DFT results

a-SiO2 (4.1 OH/nm²), full inhibitor layer of 1,3-diisopropylimidazol-2-ylidene (bound by IiPr + H* → C9H17N2*), 1.45 nm² cell, 0.7 molecules per nm² by r2SCAN+rVV10 (remark: one more molecule would fit; one patch of a glass that a learned potential made; the slab has a lower form) => E_HOMO − E_vac of the slab -6.34 eV, slab CBM position on the absolute (vacuum) energy scale -1.49 eV
Si(111) surface with each topmost Si atom bonded to one H atom, etch step (*Si)3SiBr + Br2(g) → (*Si)2SiBr2 + *SiBr (Br2 breaking the Si-Si back bond), 1.15 nm² cell by r2SCAN+rVV10 (remark: its k-points omit Γ, so the gap may be too wide) => highest occupied orbital energy of the initial slab on the absolute vacuum scale -5.25 eV, pre-reaction lowest unoccupied energy level of the slab with respect to vacuum -3.82 eV
amorphous WO3 with an OH density of 4.1 nm⁻², as a model of native W oxide, inhibitor layer of trimethoxy(propyl)silane (bound by Si(nPr)(OMe)3 + H* → SiC5H13O2* + CH4O), 1.46 nm² cell, 0.7 molecules per nm² by r2SCAN+rVV10 (remark: one patch of a glass that a learned potential made) => E_HOMO − E_vac of the slab -7.35 eV, slab CBM position on the absolute (vacuum) energy scale -4.88 eV
bare surface of amorphous InGaZnO4, reaction AlCl3 → AlCl2* + Cl* (dissociative adsorption), 1.16 nm² cell by r2SCAN+rVV10 (remark: one patch of a glass that a learned potential made) => top of the slab's occupied states referenced to vacuum before the step -7.25 eV, lowest unoccupied energy level of the starting slab with respect to vacuum -5.33 eV, Δμ⊥ per cell (TS minus unreacted surface, positive toward vacuum) -0.36 e Å
fluorinated α-Al2O3(1-102), with 8.2 terminal F and 8.2 bridging F per nm², etch step *AlF3 + HCl(g) → *AlF3-Cl + H (on 1 O) (HCl splitting its H-Cl bond), 1.22 nm² cell by r2SCAN+rVV10 (remark: the surface is metastable, as it has a lower form) => highest occupied orbital energy of the initial slab on the absolute vacuum scale -11.29 eV, pre-reaction lowest unoccupied energy level of the slab with respect to vacuum -5.06 eV
clean a-HfO2, 1.20 nm² cell by HSE06//r2SCAN+rVV10 (remark: one patch of a glass that a learned potential made) => HOMO level of the slab relative to vacuum -7.76 eV, vacuum-aligned CBM energy of the slab -2.43 eV
initially bare wurtzite ZnO(10-10) after substituting 2 Cl for each of 3.0 O per nm², 1.34 nm² cell by HSE06//r2SCAN+rVV10 (remark: a rebuilt layer, which a real surface needn't reach) => HOMO level of the slab relative to vacuum -7.26 eV, vacuum-aligned CBM energy of the slab -4.62 eV
a-Si3N4 with 4.3 NH2/nm² and 4.3 NH/nm², etch step (*N)2SiF2 + HCl(g) → (*N)SiClF2 + *NH (HCl breaking the Si-N back bond; once the site has reacted with 1 HF), at the Si that starts bonded to F at 1.59, F at 1.61, N at 1.73 and N at 1.75 Å, whose 1.73 Å bond breaks, 1.16 nm² cell by r2SCAN+rVV10 (remark: one patch of a glass that a learned potential made; one site of one small amorphous model; the surface is metastable, as it has a lower form) => highest occupied orbital energy of the initial slab on the absolute vacuum scale -4.89 eV, pre-reaction lowest unoccupied energy level of the slab with respect to vacuum -0.87 eV, Δμ⊥ per cell (initial surface → TS, outward positive) -0.33 e Å, Hirshfeld charge of the reacting Si in the TS 0.53 e
hydroxylated MgO(111), with 13.1 bridging OH per nm², reaction O-H* + InMe3 → O-InMe2* + CH4 (first ligand exchange), 0.91 nm² cell by r2SCAN+rVV10 => top of the slab's occupied states referenced to vacuum before the step -3.82 eV, lowest unoccupied energy level of the starting slab with respect to vacuum -0.60 eV, Δμ⊥ per cell (TS minus unreacted surface, positive toward vacuum) -0.78 e Å
F/H-terminated AlN(10-10) (one F per surface Al, one H per surface N), etch step *AlF + *NH + HF(g) → *AlF-F + *NH-H (HF splitting its H-F bond over AlF and NH), 0.93 nm² cell by r2SCAN+rVV10 => highest occupied orbital energy of the initial slab on the absolute vacuum scale -8.55 eV, pre-reaction lowest unoccupied energy level of the slab with respect to vacuum -3.28 eV, Δμ⊥ per cell (initial surface → TS, outward positive) -0.04 e Å
a-TiO2 (4.1 OH/nm²), inhibitor layer of (dimethylamino)trimethylsilane (bound by SiMe3(NMe2) + H* → SiC3H9* + C2H7N), 1.46 nm² cell, 0.7 molecules per nm² by r2SCAN+rVV10 (remark: one patch of a glass that a learned potential made) => E_HOMO − E_vac of the slab -7.31 eV, slab CBM position on the absolute (vacuum) energy scale -4.43 eV
Ge(111) surface with each topmost Ge atom bonded to one H atom, etch step (*Ge)3GeH + HF(g) → (*Ge)2GeHF + *GeH (HF breaking the Ge-Ge back bond), 1.25 nm² cell by r2SCAN+rVV10 (remark: its k-points omit Γ, so the gap may be too wide) => highest occupied orbital energy of the initial slab on the absolute vacuum scale -4.69 eV, pre-reaction lowest unoccupied energy level of the slab with respect to vacuum -3.21 eV
Si0.5Ge0.5(100)-(2×1), with one H on each dimer atom, etch step (*Ge)2(*GeH)Si(OH) + H2O(g) → (*Ge)2Si(OH)2 + *GeH2 (H2O breaking the Si-Ge dimer bond), at the Si that starts bonded to O at 1.66, Ge at 2.39, Ge at 2.39 and Ge at 2.46 Å, whose 2.46 Å bond breaks, 1.22 nm² cell by r2SCAN+rVV10 (remark: its k-points omit Γ, so the gap may be too wide; one random arrangement of the alloy) => highest occupied orbital energy of the initial slab on the absolute vacuum scale -4.91 eV, pre-reaction lowest unoccupied energy level of the slab with respect to vacuum -3.27 eV